Task: estimate the DFT (r2SCAN) result for B on Al's site in amorphous Al2O3 (mean over sites, Fermi level at the valence band's top, against α-rhombohedral B and fcc Al) (remark: the same calculation in HSE06 failed its lab check; a learned potential made the glass).
Answer: ΔE_f (charge state +1) 2.30 eV, ΔE_f (charge state 0) 2.26 eV and ΔE_f (charge state -1) 7.25 eV

Q: What does DFT (r2SCAN) give for Cl incorporated on the O site in Si36.36O45.45N18.18 glass (mean over sites, Fermi level at the valence band's top, against Cl2 molecules and O2 molecules) (remark: the same calculation in HSE06 failed its lab check in oxides; a learned potential made the glass)?
A: The ΔE_f (charge state +1) is 2.79 eV, the ΔE_f (charge state 0) is 5.03 eV and the ΔE_f (charge state -1) is 7.00 eV.

Q: What does DFT (r2SCAN) give for F incorporated on the O site in Y40O60 glass (mean over sites, Fermi level at the valence band's top, against F2 molecules and O2 molecules) (remark: the same calculation in HSE06 failed its lab check; a learned potential made the glass)?
A: The ΔE_f (charge state +1) is -3.16 eV, the ΔE_f (charge state 0) is 0.61 eV and the ΔE_f (charge state -1) is 4.53 eV.

Task: estimate the DFT (r2SCAN) result for B incorporated on the Zr site in Zr33.33O66.67 glass (mean over sites, Fermi level at the valence band's top, against α-rhombohedral B and ω-Zr) (remark: the same calculation in HSE06 failed its lab check; a learned potential made the glass).
Answer: ΔE_f (charge state 0) 6.15 eV and ΔE_f (charge state -1) 6.63 eV